BeNa₂Se₂ (P-4m2) / r2SCAN / bulk modulus 45 GPa
PbW2O6 (Fm-3m) / r2SCAN / net magnetic moment 0.0 μB/atom
MoTiLi₂O₆ (R3) / r2SCAN / bulk modulus 112 GPa
VRhO₄ (P4₃), gap: G0W0, wavelength: 248, period: 100, width: 30, height: 150 / r²SCAN with the gap of G₀W₀@r²SCAN, with independent particles / film's refractive index n at 248 nm 2.33 / film's extinction coefficient k at 248 nm 1.60
Mg9Si5 (P63/m) / r2SCAN / volume 19 Å³/atom
FeSc (Pm-3m) / r2SCAN / largest atomic moment 2.68 μB / magnetisation 0.51 T / size of the spin polarisation at Fermi level 64 % / lead of parallel spins over the best other order 19 meV per magnetic atom
K2ZnGeSe4 (I-42m) / DD-r²SCANH with spin-orbit coupling / excess of the least direct gap over the band gap by DD-r2SCANH 0.36 eV
In2HfO5 (Pnma), (011) surface / r2SCAN / surface energy 1.0 J/m2
ScSe (P6₃/mmc), spin-orbit: if heavy / phonons alone in r²SCAN, at 300 K / phonon-limited resistivity at 300 K in r2SCAN, with any correction for spin-orbit coupling 67.11 μΩ cm / mean free path of electrons at 300 K in r2SCAN, with any correction for spin-orbit coupling 5.1 nm
Li2MgSc4Ge2Si6O24 (P-1) / HSE06 / calculated least direct gap 6.26 eV
CuN₂H₄ (C2/m) / r²SCAN+rVV10 / calculated band gap 0.9 eV
YbHfCo4 (F-43m) / r2SCAN / calculated band gap 0.0 eV